| compound | system | theory | remark | interstitial-solute segregation energy to the TiN fracture surface from bulk CoSi (negative for favorable segregation) [eV] |
|---|---|---|---|---|
| interstitial H segregated to the B20 CoSi(001)/TiN(111) interface with N termination of the TiN | one solute atom per 1.15 nm², matched at 6:15 surface cells, rotated by 0°, TiN strained by 1.5% and -2.4% | r2SCAN meta-GGA | not checked against measurements; an idealized interface, with no sites tried inside the TiN; may not be fully relaxed; the host has moments that may be an artifact; the interface was relaxed in a higher electronic state | -2.24 |